Simulation summary

Within HSE06 on r2SCAN geometries, a Ga atom (bonded to 5 O; to 4 O without the defect; 3.93 Å from the defect) at interstitial H (charge -1; as a hydroxyl; nearest metals Zn at 2.2 Å, Ga at 2.4 Å, Ga at 2.6 Å, In at 2.7 Å and Ga at 3.1 Å) in amorphous InGaZnO₄ (a-InGaZnO₄) (remark: such values missed their lab check; a learned potential made the glass; the structure isn't a minimum in HSE06; metals trap two of the electrons, and in HSE06 such forms are almost never as stable as charge +1; includes a lasting rearrangement of the glass) is found to have a quadrupole coupling C_Q of ⁷¹Ga of -12.3 MHz.
Within transition-state theory on ωB97M-V//r2SCAN+rVV10, the reaction C2H3O2* + H* → AcOH at a full inhibitor layer of acetic acid (bound by AcOH + OH* → C2H3O2* + H2O; 3.4 per nm²) on amorphous SiO2 with 4.1 OH per nm² (1.45 nm² cell) (remark: r2SCAN+rVV10 missed its lab check on layers' densities and losses; one patch of a glass that a learned potential made; the slab has a lower form) is found to have a Arrhenius activation energy of the forward reaction (250 °C) of 1.50 eV, a log10 of the rate constant of the forward reaction in s⁻¹ (250 °C) of -1.3, a log10 of the reverse rate constant in s⁻¹ (250 °C) of 6.2, a Arrhenius activation energy of desorption of the gaseous product (250 °C) of 0.70 eV and a log10 of the rate constant of desorption of the gaseous product in s⁻¹ (250 °C) of 10.3.
CH3CH2CH2 adsorbed on Ru(0001) was studied in rev-vdW-DF2, where its net Bader charge on the adsorbate equals -0.23 e, its work function change on adsorption (one adsorbate per 1.02 nm²) equals -0.81 eV and its highest harmonic wavenumber of the adsorbate equals 3018 cm-1.
The reaction O-H* + HfI4 → O-HfI3* + HI at a full inhibitor layer of trimethoxy(propyl)silane (bound by Si(nPr)(OMe)3 + H* → SiC5H13O2* + CH4O; 2.5 per nm²), less one molecule per cell, on a-HfO₂ with a surface OH coverage of 6.7 per nm² (1.19 nm² cell) was studied in HSE06-D3(BJ)//r2SCAN+rVV10 (remark: not checked against measurements; from a constrained structure, not a true saddle; one patch of a glass that a learned potential made; the constraint may raise the top; the true top may be higher), where its transition-state energy (relative to the separated reactants) equals -0.58 eV, its activation barrier (from the adsorbed state) equals 1.29 eV and its shift of the transition-state energy by the inhibitor (inhibited less uninhibited surface, each at its best site) equals 2.03 eV.
Within rev-vdW-DF2//r2SCAN+rVV10, the reaction Mo(NtBu)2(NMe2)2 → Mo(NtBu)2(NMe2)* + NMe2* (Mo(NtBu)2(NMe2)2 = bis(tert-butylimido)bis(dimethylamido)molybdenum) at a full inhibitor layer of aniline (bound by aniline → C6H6N* + ½ H2; 2.6 per nm²), less one molecule per cell, on clean Mo(110) (1.54 nm² cell) (remark: not checked against measurements; an unconfirmed saddle) is found to have a transition-state energy (relative to the separated reactants) of -0.41 eV, an activation barrier (from the adsorbed state) of 0.49 eV and a shift of the transition-state energy by the inhibitor (inhibited less uninhibited surface, each at its best site) of 3.60 eV.